We ran r²SCAN+rVV10 on a free-standing (010) film of 8 cation layers cut from non-polar orthorhombic (Pbcn) ZrO2 (indexed on a 5.0 × 5.6 × 5.2 Å cell, bare) (remark: not checked against measurements) and found that its relative energy of the parent bulk polymorph, referenced to bulk monoclinic P21/c is 142.5 meV per cation.